Simulation summary

IrAsTe (P21/c)
functional: HSE
calculated min. direct gap: 1.26 eV
calculated band gap in the presence of spin-orbit coupling: 0.66 eV
calculated min. direct gap (incl. SOC): 1.10 eV

ordered Hg0.5Cd0.5Se (Cm, monoclinic)
functional: HSE
calculated min. direct gap: 0.67 eV
calculated band gap in the presence of spin-orbit coupling: 0.54 eV
calculated min. direct gap (incl. SOC): 0.54 eV